DFT-r2SCAN run on cubic indium arsenide (space group F-43m, cubic), substitutional Ge on the In site (GeIn), charge state +1 (remark: the host's gap nearly or wholly closes in this functional) finished: radial force constant kr between Ge and each of its 4 nearest As neighbours = 5.0 eV/Å²